otherwise H-covered Si(001)-2×1 with rebonded SB steps, reaction SiH2Cl2(g) → SiHCl2* + H* (dissociative adsorption) at two neighbouring rebonded atoms at a step's foot (bare Si and bare Si), 4.73 nm² cell | transition-state theory on r2SCAN+rVV10 (remark: this method missed its lab check on barriers; a barrierless path may exist) | decadic logarithm of the rate per available site in 1/s, from the gas phase over the barrier, at 1 Torr and 400 °C 3.8 | decadic logarithm of the rate per available site in 1/s, from the gas phase over the barrier, at 1 Torr and 600 °C 3.4 | decadic logarithm of the rate per available site in 1/s, from the gas phase over the barrier, at 1 Torr and 800 °C 3.3 | decadic logarithm of the rate per available site in 1/s, from the gas phase over the barrier, at 1 Torr and 1000 °C 3.2